Calculations on Al-site vanadium in AlGa3P4 in P-43m, no. 215 (atomically ordered alloy) with hybrid DFT (HSE06) yield a distance from the V atom to its nearest neighbour, P (charge -1) of 2.40 Å and a displacement of the V atom from the lattice site (charge -1) of 0.14 Å.